First-principles data

When a free-standing 2D crystal of monoclinic ZrSnS₄ (P2/m, No. 10) (number of layers: 1) is calculated with r2SCAN+rVV10, the cleavage energy Ecl is 0.27 J/m^2.
We ran DFT (PBE) on TiNbRu2 (P4/mmm) and found that its electronic DOS in a window of about ±0.2 eV centered on the Fermi energy is 0.797 states/eV per atom and its mean Fermi speed is 3.377 10⁵ m/s.
We ran DFT (PBE) on a neutral vacancy on the lithium sublattice (V_Li) (13-fold site) in rhombohedral Li₂Si (R-3m, No. 166) (24 atoms per supercell) and found that its electronic DOS in a window of about ±0.4 eV centered on the Fermi energy is 0.186 states/eV per atom.
When Zn4TeSeO2 (P-42m) is calculated with MACE-MPA-0 (machine-learned potential), the θD from the mean sound velocity is 251.2 K.